Calculated properties

crystal	symmetry	system	method	remark	result
Au₃Sn	Fm-3m, no. 225	-	TM	-	computed band gap 0.0 eV
Cu₃AsS₄	P-43m, no. 215	+1% isotropic strain within the (111) plane	BEEF-vdW	-	density of states within about 0.2 eV of the Fermi level 0.435 states/eV per atom; energy relative to the unstrained cell 1.303 meV/atom; mean in-plane stress, positive in tension 1.134 GPa
Pb₃SeTe₂	Immm, no. 71	-	evGW@r²SCAN	-	computed smallest direct gap 0.826 eV
C7H7N5O2S	P-1	-	HSEsol	-	computed band gap 4.8 eV
Sr₃Ag₂Zn₂As₄	P-3m1, no. 164	-	PBEsol	-	energy of formation -0.7 eV/atom
ZrAgAl	P-62m, no. 189	-	PBEsol	-	density 6.833 g/cm³; mean distance to the nearest neighbour 2.693 Å; lattice constant a 6.762 Å; lattice constant c 4.162 Å; mean distance from the Ag site to its 9 nearest neighbours 2.777 Å
Cu₂HgAl₂S₅	Cc, no. 9	-	HSE06	-	computed band gap 1.4 eV
ordered AgCNTe₀.₇₅S₀.₂₅	Pm, no. 6	-	Hartree-Fock	-	median energy of the optical transitions 13.03 eV
CoV	Pm-3m, no. 221	-	PBEsol+DMFT	-	largest lasting moment of a d shell in the paramagnet 0.749 μB; largest instantaneous moment of a d shell 1.960 μB; mass enhancement of the quasiparticles 2.070
Mo₂Sn₃Se₁₀	C2/m, no. 12	-	r²SCAN+rVV10	doubtful: the cells may differ in a second way, such as a distortion that only some of them made, so their differences needn't come from the stated change	density of states within about 0.4 eV of the Fermi level 0.418 states/eV per atom
AuSnSb	F-43m	-	PBEsol	-	energy of formation -0.1 eV/atom
SrCaSn4O10	P1	-	PBEsol	-	energy of formation -2.1 eV/atom